Computed values

According to r2SCAN+rVV10, the reaction Al(CH3)3(g) → Al(CH3)2* + CH3* (dissociative adsorption; Al(CH3)2 goes to the Ga rest atom and CH3 to the Ga adatom) at an adatom and the nearest rest atom (bare Ga and bare Ga) on clean GaN(0001)-2×2 with Ga adatoms (1.05 nm² cell) has a length of the new Al-Ga bond in the product of 3.00 Å and a length of the new C-Ga bond in the product of 1.97 Å.

According to r2SCAN+rVV10, the reaction Al(CH3)3(g) → Al(CH3)2* + CH3* (dissociative adsorption; Al(CH3)2 goes to the Ga atom and CH3 to the As atom) at two top atoms that surface each other across a trough (bare Ga and bare As) on clean (110) face of GaAs (1.35 nm² cell) has a length of the new Al-Ga bond in the product of 2.45 Å and a length of the new C-As bond in the product of 1.97 Å.